the reaction Al(MeCp)Cl* → Al(MeCp)* + Cl* on Al-terminated D023-ZrAl3(110) by RPBE//rev-vdW-DF2 => E_a from the adsorbed reactant 0.05 eV
CH₃OH* → CH₃O* + H* on Ru(0001) with 1.3 1,5-cyclooctadiene molecules per nm² preadsorbed, 1.59 nm² cell, cod: 1,5-cyclooctadiene by rev-vdW-DF2 (remark: this method missed its lab check on clean surfaces' barriers) => E_a from the adsorbed reactant 0.55 eV, reverse E_a relative to isolated adsorbed products 1.26 eV
reaction NiCp(NO)* → Ni(Cp)* + NO* on Si-terminated NiSi2(111) precovered with 5.2 CH3 per nm², simulation cell of 1.15 nm² in the surface plane by r2SCAN+rVV10//rev-vdW-DF2 (remark: the same calculation in rev-vdW-DF2 missed its lab check on clean surfaces' barriers) => E_a from the adsorbed reactant 0.64 eV, E_a,app (from the gas-phase reactant) -0.69 eV
reaction Co(EtCp)* → Co(cyclo[C(CHCH3)CHCHCHCH])* + H* on Co/Si-terminated CoSi2(110) by optB88-vdW//rev-vdW-DF2 (remark: the same calculation in rev-vdW-DF2 missed its lab check) => E_a from the adsorbed reactant 0.90 eV
SiH(CH₃)₃* dissociation into SiH(CH₃)₂* and CH₃* on Cl-precovered Ir(111) (7.8 Cl/nm²), simulation cell of 1.03 nm² in the surface plane by optB88-vdW//rev-vdW-DF2 (remark: the same calculation in rev-vdW-DF2 missed its lab check on clean surfaces' barriers; the saddle has no imaginary mode on a rigid slab; the layer rearranges into a higher form than its reference, and a lower one may exist; the search may have missed a lower arrangement of the layer; the saddle is mainly another motion than the bond's breaking) => E_a from the adsorbed reactant 2.60 eV, E_a,app (from the gas-phase reactant) 2.17 eV, change in transition-state energy from the clean surface, with both energies relative to the gas 1.65 eV
reaction TaCl* → Ta* + Cl* on Al-terminated Al₃Ta(110) precovered with 17.2 Al per nm², simulation cell of 1.4 nm² in the surface plane by rev-vdW-DF2 (remark: this method missed its lab check on clean surfaces' barriers; the surface itself rearranges; a lower path, on which other bonds change too, may exist) => E_a from the adsorbed reactant 1.37 eV
reaction MoO2(CH3C(O)CHC(CH2)O)(acac)* → MoO2(acac)* + CH3C(O)CHC(CH2)O* on Mo(111), acac: acetylacetonate by r2SCAN+rVV10//rev-vdW-DF2 (remark: the same calculation in rev-vdW-DF2 missed its lab check) => E_a from the adsorbed reactant 0.69 eV
reaction SiI* → I* + Si* on Si/Ti-terminated Ti5Si3(0001) by optB88-vdW//rev-vdW-DF2 (remark: the same calculation in rev-vdW-DF2 missed its lab check; the program warned about an electronic state; the saddle is mainly another motion than the bond's breaking) => E_a from the adsorbed reactant 0.53 eV